DFT results

Measurements on Ag (Fm-3m) find a cohesive energy of 69.12 kcal/mol (heat of atomization). With r2SCAN+rVV10, we obtain for Ag (Fm-3m) a crystal binding energy relative to isolated atoms of 3.17 eV/atom.
As measured, Au (Fm-3m) has a cohesive energy of 3.82 eV per atom (heat of atomization). With rev-vdW-DF2, we obtain for gold (Au) (Fm-3m, no. 225) a crystal binding energy relative to isolated atoms of 3.37 eV/atom.
As measured, Ir (fcc, Fm-3m) has a cohesive energy of 6.94 eV per atom. Calculations on iridium (Ir) (Fm-3m, no. 225) with r2SCAN+rVV10 yield a crystal binding energy relative to isolated atoms of 7.58 eV/atom.
Experimentally, Al (Fm-3m) has a cohesive energy of 326 kJ/mol (fcc, heat of atomization). With RPBE, we obtain for aluminum (Al) (Fm-3m, no. 225) a crystal binding energy relative to isolated atoms of 3.16 eV/atom.
In experiments on Re (hexagonal close-packed, P63/mmc), the cohesive energy is 791 kJ/mol (enthalpy of sublimation). Calculations on Re (P63/mmc) with RPBE yield a crystal binding energy relative to isolated atoms of 7.05 eV/atom.
Experiment gives Zr (α, P63/mmc) a cohesive energy of 141.6 kcal/mol, or 6.14 eV per atom (standard sublimation enthalpy). With rev-vdW-DF2, we obtain for Zr (P63/mmc) a crystal binding energy relative to isolated atoms of 6.35 eV/atom.